Calculations on Ag2AuInSc4 (R-3m, rhombohedral) with DFT-LDA (remark: doubtful: it includes the strain energy of another functional's geometry) yield a formation energy of -0.50 eV/atom. With BEEF-vdW, we obtain for FeMo2Te4 (P-1, triclinic) (remark: doubtful: it includes the strain energy of another functional's geometry) a formation energy of -0.19 eV/atom. Calculations on Cd4Hg2SeTe5 (Cm, monoclinic) with WC (remark: doubtful: it includes the strain energy of another functional's geometry) yield a formation energy of -0.29 eV/atom. Calculations on ZrSn2O6 (P-31m) with r2SCAN meta-GGA yield a formation energy of -2.43 eV/atom. With PET-OMAD-S+D3(BJ) (machine-learned potential), we obtain for GeH4 (I-43m) a formation energy of 0.11 eV/atom. In experiments on Mg2O4Si (Imma), the formation enthalpy is -2139 kJ/mol, or -3.1676 eV/atom (wadsleyite, 298 K). Calculations on modified spinel Mg2O4Si with r2SCAN meta-GGA yield a formation energy of -3.09 eV/atom. Calculations on ordered BaCuCrTe0.5S2.5 (Pm, monoclinic) with HSE06 hybrid DFT yield a formation energy of -1.20 eV/atom. With r2SCAN meta-GGA, we obtain for CuMoPd2 (Fmmm, orthorhombic) a formation energy of 0.07 eV/atom. Calculations on Hf4MoGa (P4/mcc) with OFR2 yield a formation energy of -0.16 eV/atom. With optB88-vdW, we obtain for CoIr2NiSi2 (P3m1, trigonal) (remark: doubtful: it includes the strain energy of another functional's geometry) a formation energy of -0.35 eV/atom. Calculations on AlBN2 (P3m1, trigonal) with RPA@r2SCAN (remark: doubtful: it includes the strain energy of another functional's geometry) yield a formation energy of -1.05 eV/atom. Calculations on ordered Ta1.5Nb0.5WCo (Pmm2, orthorhombic) with r2SCAN meta-GGA (remark: doubtful: a missing or small moment may come from starting with too little spin, or none) yield a formation energy of -0.01 eV/atom.